- amorphous In-Ga mixed oxide with a molar In-to-Ga ratio of 3:1, Ga atom (bonded to 4 O; 3.41 Å from the defect) at an O vacancy holding one H (charge +1; as H on metal; the missing O was bonded to 3 In and 1 Ga; nearest metals Ga at 1.8 Å, In at 2.2 Å, In at 2.3 Å, In at 2.8 Å and Ga at 3.4 Å): HSE06 on r2SCAN geometries (remark: such values missed their lab check; a learned potential made the glass) quadrupole coupling C_Q of ⁷¹Ga -13.1 MHz
- rearranged amorphous Al2O3 with OH, then modified by replacing OH with Cl (5.4 per nm²), recoil ejection of AlCl2 from the surface, recoil: 23.68 eV to whole AlCl2, direction: outward normal, Al-O bonds to surface: 2, depth of group's Al below highest atom: 1.77 Å, cell: 1.11 nm², temperature: 0 K, one trajectory: r2SCAN molecular dynamics (remark: a learned potential made the glass) greatest force pulling the AlCl2 back 4.35 eV/Å, rise of the AlCl2 at the greatest force 0.880 Å, angle of its flight from the normal (as the AlCl2 comes clear) 13 degrees, kinetic energy of its lateral motion (as the AlCl2 comes clear) 0.50 eV, kinetic energy of its rotation and vibration (as the AlCl2 comes clear) 1.45 eV, kinetic energy of the slab (as the AlCl2 comes clear) 1.67 eV
- Au3 adsorbed on single-layer 1T-SnS2, best structure from the search, no reaction with the substrate: GGA-PBEsol (remark: the same calculation in r2SCAN+rVV10 missed its lab check; a much lower form may have been missed; rests on an intact structure that is metastable against reacting with the surface; the flat form may be barely stable, or a saddle) binding energy per atom against isolated adatoms (positive if bound) 0.61 eV, energy to detach one atom as an isolated adatom 1.34 eV
- 4H-SiC(000-1), with one H on each top C atom, after adsorbing 12.2 O per nm², 0.98 nm² cell: HSE06//r2SCAN+rVV10 (remark: a rebuilt layer, which a real surface needn't reach; on the hexagonally stacked one of this polytype's two terraces; r2SCAN+rVV10 missed its lab check on level shifts) highest occupied level of the slab's upper half (relative to vacuum) -4.85 eV, lowest unoccupied level of the slab's upper half (relative to vacuum) -0.57 eV
- T-phase (P4mm) BaTiO3 (001) layer between two grounded Al (001) contacts, 16 cation planes thick, ending in TiO2 below and BaO above, fcc Al strained to fit the film, started as one domain, polarized away from the top interface: RPBE on r2SCAN+rVV10 geometries (remark: not checked against measurements; an electrode reconstructed; carriers spilled into the film in r2SCAN+rVV10, so barriers and fields reflect a pinned band edge, not the interface) out-of-plane electric field in the film (negative if it opposes the polarization) 0.9 MV/cm
- CH3/Ru(0001) precovered with p-cymene at a density of 0.6 nm⁻², 1.59 nm² cell, cymene: p-cymene: optB88-vdW//rev-vdW-DF2 (remark: the same calculation in rev-vdW-DF2 missed its lab check on clean surfaces) adsorption energy (negative if bound) -2.24 eV
- non-crystalline In–Ga–Zn oxide with [In]:[Ga]:[Zn] = 3:2:1, O atom (bonded to 2 In and 1 Ga; 2.65 Å from the defect) at an O vacancy (charge +2; the missing O was bonded to 1 In, 2 Ga and 1 Zn; nearest metals In at 2.3 Å, Zn at 2.4 Å, Ga at 2.6 Å, Ga at 2.7 Å and Ga at 3.1 Å): r²SCAN (remark: such values missed their lab check; a learned potential made the glass) quadrupole coupling C_Q of ¹⁷O 5.23 MHz, field-gradient asymmetry η 0.41
- amorphous In-Zn oxide (In:Zn = 5:1), O atom (bonded to 2 In and 1 Zn at 1.99 to 2.09 Å), defect-free, quenched sample 3: r2SCAN with semicore states (remark: such values missed their lab check; a learned potential made the glass) quadrupole coupling C_Q of ¹⁷O 3.58 MHz
- bilayer of GaSe-type In2SeTe (Se-In-In-Te from the bottom) midway between AbbA BccB and AbbA CaaC stacking, stacking order: bottom → top, anions: uppercase: DFT-LDA (remark: not checked against measurements) energy relative to AbbA BccB stacking 28.09 meV per unit cell, interlayer spacing between the facing atomic planes 3.133 Å, electrostatic potential step (vacuum above minus below) 464.6 mV
- polar Pca2₁ ZrO2 with cation-site fractions of 6.25% La and 6.25% Ta, (001) thin film, in-plane biaxial strain +2%, one Zr28La2Ta2O64 quasirandom supercell, homogeneous ferroelectric switching with the path passing through the tetragonal polymorph: r²SCAN (remark: not checked against measurements; probably an upper bound; the tetragonal structure is distorted) switching barrier 4.4 meV per formula unit
- C [Fd-3m, #227], brittle cleavage on a (111) plane containing an interstitial hydrogen layer, 9.12 H atoms/nm² (1 per 2 primitive surface cells), charge-neutral supercell, cleaved between atomic layers 1.54 Å apart: r2SCAN+rVV10 on r2SCAN geometries (remark: not checked against measurements; the guests' form in the crystal is probably only metastable) change in the rigid work of separation per H atom (from the pure crystal's) -5.03 eV, peak traction (in rigid separation, estimated at r2SCAN's peak opening) 43.0 GPa, relative change in the peak traction (from the pure crystal's, estimated at r2SCAN's peak opening) -60.3 %
- SiH2I2* → SiH2I* + I* on CoSi(100) (Co/Si-terminated) with 2.6 nm⁻² of preadsorbed acetylacetonate, 1.56 nm² cell, acac: acetylacetonate: harmonic transition-state theory on RPBE//rev-vdW-DF2 (remark: it may split as it lands; the reactant is unbound in this method, so this means little) log10 of the forward rate constant in s⁻¹ (200 °C) 10.1, log10 of the forward rate constant in s⁻¹ (300 °C) 10.6, log10 of the forward rate constant in s⁻¹ (400 °C) 10.9
- diffusion of the pair of substitutional Ru and a vacancy on Rh sites along the Σ3 (111)[1-10] symmetric tilt grain boundary in CsCl-type RhAl: GGA-PBEsol (remark: not checked against measurements) segregation energy from the same defect in bulk RhAl (negative if bound) -0.07 eV
- amorphous Ga-Zn mixed oxide with a molar Ga-to-Zn ratio of 2:1, O atom (bonded to 4 Ga; 2.84 Å from the defect) at an O vacancy with one H 3.5 Å away (charge -1; as H on metal; the missing O was bonded to 2 Ga and 1 Zn; the metals nearest to the vacant site are Ga at 1.3 Å, Ga at 1.8 Å, Zn at 2.1 Å, Ga at 3.2 Å and Ga at 3.5 Å): r²SCAN (remark: not checked against measurements; a learned potential made the glass; metals trap two of the electrons; without the cell's charged background, about 0.2 eV higher per unit of positive charge; with the core hole its sign may differ) initial-state O 1s binding-energy shift (relative to its element's mean in the defect-free film) -0.56 eV, initial-state O 1s binding-energy shift (relative to the same atom without the defect) -0.21 eV
- 2-atom nickel nucleus on the surface of monolayer MoTe2, most stable isomer lying flat on the surface: r2SCAN+rVV10 (remark: an atom lies within the surface; the flat form isn't level) shortest Ni-Ni distance within the cluster 2.62 Å, shortest distance to a surface Mo atom 2.33 Å, net Bader charge on the cluster -0.27 e, net Hirshfeld spin moment on the cluster 0.0 μB, adhesion energy against the free cluster frozen in this shape (positive if bound) 5.44 eV
- layered hexagonal (held flat) ZnO with Na on 25% of the cation sites and Al on 25% of the cation sites, stress-free, one quasi-random Zn24Na12Al12O48 cell: r2SCAN+rVV10 (remark: the same calculation in HSE06 missed its lab check) calculated band gap (counting any defect levels) 1.40 eV
- a 2-atom Zn cluster on Ti(0001), lowest form found, unreacted with the surface: RPBE (remark: the same calculation in r2SCAN+rVV10 missed its lab check; the slab's magnetism may be an artefact) binding energy per atom against isolated adatoms (positive if bound) 0.02 eV, energy to detach one atom as an isolated adatom 0.05 eV, energy per atom relative to the bulk metal -0.47 eV, binding energy per atom against free atoms (positive if bound) 1.21 eV
- Ni(cyclo[CCHCHCHCH])(CH2CHCH2)* on Al-terminated Ni2Al3(10-11): rev-vdW-DF2 (remark: an adsorbate's ring lies on the surface, and has nearly left its metal) shortest bond from adsorbate Ni to surface Al 2.31 Å, shortest bond from adsorbate C to surface Al 2.07 Å, longest Ni-C bond length within the adsorbate 2.15 Å, longest C-C bond length within the adsorbate 1.44 Å
- HF-mediated Sc–N bond scission in the ScN model cluster Sc(OH)2(H2O)-NHSc(OH)2(H2O) in water, plus 3 explicit H2O, etchant conc. 1 M, route beginning with attachment of the incoming group to the metal: LC-ωPBE-D3(BJ)/SMD//B3LYP-D4 (remark: this method missed its lab check; the metal has fewer neighbors than in many solids, so may react far more easily than its film; the metal may hold too few waters; ωB97M-V's barriers on metals are below measured ones; forms with a further bridge, which can be much lower, were left out) Gibbs energy barrier at 25 °C (largest rise from the reactants or any minimum reached first) 54.0 kJ/mol, log10 of the Eyring rate per bond in s⁻¹ (25 °C, 1 mol/L of etchant) 3.3
- isolated palladium adatom at a B step on Pd(111): RPBE (remark: the slab's magnetism may be an artefact) energy at the step's foot relative to the terrace -0.573 eV
- copper (100) surface, bare before adsorption, with 7.9 × 10¹⁴ S atoms/cm² adsorbed, A = 1.01 nm² per surface cell: r2SCAN+rVV10 (remark: this method missed its lab check on level shifts) work function 5.83 eV, change in work function from the unmodified surface 1.24 eV
- bare GaN(10-10), surface Ga atom (bonded to 3 N, and to As of the adsorbate; 0.1 Å below the adsorbate-free surface's top heavy atom) beside intact adsorbed AsH3, coverage 1.01 per nm²: PBEsol ΔSCF on r2SCAN+rVV10 geometries (remark: its lab check passed, but had no case like this; its calibration, in a metal, may not carry over) core-level Ga 2p3/2 binding energy (from the vacuum level of the adsorbate-free surface, calibrated to one measured line) 1121.89 eV
- TiSi2 [Cmcm, #63], V_{Ti} migration, self-diffusion, a < c < b setting, each rich limit at the elemental reference or where the vacancy formation energy reaches zero, other phases ignored: optB86b-vdW on r2SCAN geometries (remark: the same calculation in r2SCAN missed its lab check; an upper bound; diffusion in real samples may be far faster) activation energy of diffusion with equilibrium vacancies (Ti-rich) 8.14 eV, activation energy of diffusion with equilibrium vacancies (Si-rich) 6.44 eV
- single Pd atom inserted into an amorphous SiCN:H network with 39 at.% H, q = 0, ensemble mean over amorphous models, lowest-energy site in each: PBEsol on r2SCAN geometries (remark: not checked against measurements; the glass is a bond-switching model) solution energy (against bulk Pd) 0.84 eV, solution energy (against a free Pd atom) -3.60 eV